Calculated properties

[DFT (PBE)] Ir2TiHfSi4 (Pm): average DOS within approximately ±0.2 eV of the Fermi level = 0.545 states/eV per atom
[PET-OMat-S+D3(BJ) (machine-learned potential)] Na3HI2 (P4/mmm): formation energy = -1.0 eV per atom
[GW (G0W0 from PBEsol)] WMoS3Se (P3m1), -4.5% biaxial strain in the (0001) plane: theoretical band gap = 1.3 eV
[HSE06@PBE] Bi3Sb3SeS2Te6, free-standing 2D crystal, under an in-plane biaxial strain of -0.8%: theoretical minimum direct band gap = 1.385 eV